First-principles data

Tl2ScInF6 (thallium scandium indium fluoride) in R-3, No. 148 by r²SCAN -> electron DOS mass mde 2.3 m_e, effective conduction band density of states (300 K) 8.5e+19 cm⁻³, ΔE to next CB 0.73 eV, valence-band hole effective mass 2.4 m_e, mdh* 2.4 m_e, valence-band effective DOS at 300 K 9.6e+19 cm⁻³
Ca2BiAlO6 in P21/c by r²SCAN -> electron DOS mass mde 0.73 m_e, effective conduction band density of states (300 K) 1.6e+19 cm⁻³, ΔE to next CB 0.87 eV, valence-band hole effective mass 4.1 m_e, mdh* 6.8 m_e, valence-band effective DOS at 300 K 4.4e+20 cm⁻³
potassium permanganate (KMnO4) in Pnma, No. 62 by r²SCAN -> electron DOS mass mde 11 m_e, effective conduction band density of states (300 K) 9.2e+20 cm⁻³, ΔE to next CB 0.00 eV, valence-band hole effective mass 5.6 m_e, mdh* 10 m_e, valence-band effective DOS at 300 K 8.5e+20 cm⁻³
C24H14F12N4O8Rh2 in P-1, No. 2 by r2SCAN+rVV10 -> electron DOS mass mde 5.6 m_e, effective conduction band density of states (300 K) 3.4e+20 cm⁻³, ΔE to next CB 1.68 eV, valence-band hole effective mass 6.1 m_e, mdh* 17 m_e, valence-band effective DOS at 300 K 1.8e+21 cm⁻³
RbNaTiBr6 (rubidium sodium titanium bromide) in P312, No. 149 by r2SCAN+rVV10 -> electron DOS mass mde 9.3 m_e, effective conduction band density of states (300 K) 7.1e+20 cm⁻³, ΔE to next CB 0.00 eV, valence-band hole effective mass 19 m_e, mdh* 21 m_e, valence-band effective DOS at 300 K 2.3e+21 cm⁻³
TiRbSe2S in P-1, No. 2 by r2SCAN+rVV10 -> electron DOS mass mde 4.1 m_e, effective conduction band density of states (300 K) 2.1e+20 cm⁻³, ΔE to next CB 0.16 eV, valence-band hole effective mass 0.90 m_e, mdh* 1.4 m_e, valence-band effective DOS at 300 K 4e+19 cm⁻³
NaTlMg2F6 in P4/mmm by r²SCAN -> electron DOS mass mde 1.6 m_e, effective conduction band density of states (300 K) 4.9e+19 cm⁻³, ΔE to next CB 1.63 eV, valence-band hole effective mass 1.4 m_e, mdh* 4.6 m_e, valence-band effective DOS at 300 K 2.5e+20 cm⁻³
K6O5PCl in F-43m, No. 216 by r²SCAN -> electron DOS mass mde 0.53 m_e, effective conduction band density of states (300 K) 9.7e+18 cm⁻³, ΔE to next CB 1.84 eV, VB1–VB2 splitting 0.00 eV